| formula | symmetry | case | theory | remark | result | expt. |
|---|---|---|---|---|---|---|
| C40 TaSi2 | - | - | r²SCAN | - | resistivity from phonons at 300 K (in the basal plane) 38.00 μΩ cm; resistivity from phonons at 300 K (along c) 20.98 μΩ cm; electron-phonon coupling constant λ 0.389; electrons' mean free path at 300 K 8.257 nm | resistivity 40.1 μΩ cm (CrSi2 type, single crystal, in the basal plane, 298 K), resistivity 20.2 μΩ cm (single crystal, along c, 293 K) |
| monoclinic ordered Al0.5Ga0.5Te | Cm, no. 8 | - | LDA | - | volume 29.0 Å³/atom | - |
| tetragonal VMo3Cu4Al4 | I4mm, no. 107 | at 4 gigapascals | PBEsol | - | lowest optical phonon at the zone centre (negative if imaginary) 15.62 cm⁻¹ | - |
| hexagonal VIrCo | P6_3/mmc, no. 194 | (0001) plane strained biaxially by +1.5% | HSE06 | - | volume 12.3 Å³/atom | - |
| SnSi4Ge2C | Pm | -1% biaxial strain in the (001) plane | PET-OMAD-S (machine-learned potential) | - | energy relative to the unstrained cell 2.064 meV/atom; mean in-plane stress, positive in tension -1.663 GPa | - |
| InGa2AlO6 | R-3 | - | r²SCAN+D3(BJ)-ATM | - | calculated smallest direct gap 3.604 eV | - |
| orthorhombic ordered Ga0.25In0.75P | Pmn2_1, no. 31 | - | PBEsol | - | volume 23.9 Å³/atom | - |
| orthorhombic Na3AlP2 | Ibam, no. 72 | - | LDA | doubtful: it includes the strain energy of another functional's geometry | formation energy -0.53 eV/atom | - |
| orthorhombic WNbRuNi | Pmmm, no. 47 | - | r²SCAN | - | density of states within about 0.2 eV of the Fermi level 0.705 states/eV per atom; mean Fermi velocity 5.104 10⁵ m/s; Drude plasma energy (mean over directions) 6.658 eV; resistivity times mean free path, ρλ (mean over directions) 7.026 10⁻¹⁶ Ω m² | - |
| purple plague (AuAl2) | - | (111) in-plane biaxial strain of -1.5%, no out-of-plane cell relaxation | HSEsol+SOC | - | calculated band gap 0.00 eV | unstrained AuAl2 (Fm-3m): band gap 0 eV (a metal, no gap) |
| Sn3As2Se5S | P1 | - | HSE06 | - | formation energy -0.23 eV/atom | - |
| tetragonal LaAgAl6 | P4/mmm, no. 123 | - | r²SCAN+SOC | - | formation energy -0.27 eV/atom | - |
| In4AsSb3 | Pmm2 | +2% biaxial strain in the (001) plane, other dimensions held | PET-OMat-S (machine-learned potential) | without LO-TO splitting | highest zone-center phonon frequency 179 cm-1 | - |
| Zr2AuAg | P4mm | - | TM | - | density of states within about 0.2 eV of the Fermi level 0.550 states/eV per atom; mean Fermi velocity 4.736 10⁵ m/s | - |
| orthorhombic W3VCN | Imm2, no. 44 | - | LDA | - | volume 11.5 Å³/atom | - |
| monoclinic GaAl3P3As | Pm, no. 6 | - | PBEsol | - | transverse speed of sound in a polycrystal 3.799 km/s; elastic Debye temperature 456.2 K | - |